First-principles data

Formula & Symmetry & Theory & r2SCAN rms vibrational amplitude of Sb per Cartesian direction at 298 K [Å] \\
\hline
barium rhodium antimonide Ba2Rh12Sb7 & P-6 & r²SCAN, harmonic & 0.0892 \\